DFT results

When pseudomorphic Ta/TiN(100) with a clean substrate surface is calculated with RPBE (remark: the same calculation in r2SCAN+rVV10 missed its lab check on wetting), the wetting energy per atom for monolayer 1 (relative to unstrained bulk metal, negative if wetting is favorable) is 1.01 eV, the film growth energy per atom for monolayer 2, referenced to the relaxed bulk metal is 0.06 eV, the film growth energy per atom for monolayer 3, referenced to the relaxed bulk metal is 0.14 eV, the Δγ = (EML/sub − E_sub − N E_bulk)/A is 1.82 J/m2 and the Eb(1 ML) = (E_slab + N E_atom − EML/slab)/N is 6.46 eV.